First-principles data

wurtzite gallium(III) nitride, pair made of a native N interstitial and a H interstitial, charge state 0 by r²SCAN (remark: such values missed their lab check, which had only other elements) -> initial-state Ga 2p binding-energy shift from the perfect crystal (mean over 2 atoms 2.0 Å from the defect's centre) 0.08 eV, initial-state Ga 2p binding-energy shift from the perfect crystal (one atom 2.4 Å from the defect's centre) -0.15 eV, initial-state Ga 2p binding-energy shift from the perfect crystal (one atom 2.8 Å from the defect's centre) 0.07 eV, initial-state Ga 2p binding-energy shift from the perfect crystal (one atom 2.9 Å from the defect's centre) 0.12 eV, initial-state Ga 2p binding-energy shift from the perfect crystal (one atom 3.0 Å from the defect's centre) 0.13 eV, initial-state Ga 2p binding-energy shift from the perfect crystal (one atom 3.2 Å from the defect's centre) -0.24 eV
zinc-blende GaAs (F-43m), O on As's site next to Si on Ga's site, charge +2 by r²SCAN (remark: such values missed their lab check, which had only other elements; one k-point can split like atoms by about 0.3 eV) -> initial-state Ga 2p binding-energy shift from the perfect crystal (one atom 2.6 Å from the defect's centre) 0.95 eV, initial-state Ga 2p binding-energy shift from the perfect crystal (mean over 2 atoms 3.8 Å from the defect's centre) 1.07 eV, initial-state Ga 2p binding-energy shift from the perfect crystal (mean over 2 atoms 3.9 Å from the defect's centre) 0.32 eV, initial-state Ga 2p binding-energy shift from the perfect crystal (mean over 2 atoms 4.1 Å from the defect's centre) 0.49 eV
IGZO (InGaZnO₄) (No. 10), pair made of a F interstitial and a F interstitial, row-ordered Ga/Zn, charge state -2, at the O site coordinated by 2 Ga (1.90 Å) and 2 Zn (1.99–2.34 Å) by r²SCAN (remark: such values missed their lab check, which had only other elements) -> initial-state Ga 2p binding-energy shift from the perfect crystal (one atom 2.1 Å from the defect's centre, the lower in value of 2 sorts there) -1.07 eV, initial-state Ga 2p binding-energy shift from the perfect crystal (one atom 2.1 Å from the defect's centre, the higher in value of 2 sorts there) -0.89 eV, initial-state Zn 2p binding-energy shift from the perfect crystal (one atom 2.1 Å from the defect's centre) -1.37 eV, initial-state Zn 2p binding-energy shift from the perfect crystal (one atom 2.2 Å from the defect's centre) -0.93 eV, initial-state Zn 2p binding-energy shift from the perfect crystal (one atom 3.6 Å from the defect's centre) -0.52 eV, initial-state Zn 2p binding-energy shift from the perfect crystal (one atom 3.7 Å from the defect's centre) -0.80 eV
β-Ga2O3 (C2/m), S on O's site next to interstitial H, charge +1, on the O site with 3 Ga at 1.84 to 1.94 Å by r²SCAN (remark: such values missed their lab check, which had only other elements) -> initial-state Ga 2p binding-energy shift from the perfect crystal (one atom 2.3 Å from the defect's centre) 0.71 eV, initial-state Ga 2p binding-energy shift from the perfect crystal (one atom 2.5 Å from the defect's centre, the lower in value of 2 sorts there) 0.54 eV, initial-state Ga 2p binding-energy shift from the perfect crystal (one atom 2.5 Å from the defect's centre, the higher in value of 2 sorts there) 0.80 eV, initial-state Ga 2p binding-energy shift from the perfect crystal (one atom 2.8 Å from the defect's centre) 0.73 eV, initial-state Ga 2p binding-energy shift from the perfect crystal (one atom 3.0 Å from the defect's centre) 0.42 eV, initial-state Ga 2p binding-energy shift from the perfect crystal (one atom 3.3 Å from the defect's centre) 0.53 eV